DFT results

We ran r2SCAN on ZrLiCsF6 (P6322) and found that its ρ is 3.42 g/cm3 and its cohesive energy is 5.13 eV atom⁻¹.
When CuAgCs2O2 (C2/m) is calculated with r2SCAN, the heat of formation is -0.96 eV atom⁻¹.
When Mo2LiS4F (R3m) is calculated with r²SCAN+rVV10, the ρ is 4.47 g/cm3, the formation energy ΔE_cp relative to the most competing phases is 30 meV atom⁻¹ and the cohesive energy is 4.87 eV atom⁻¹.
When BeB2C2 (Pmc21) is calculated with r2SCAN, the heat of formation is -0.14 eV atom⁻¹.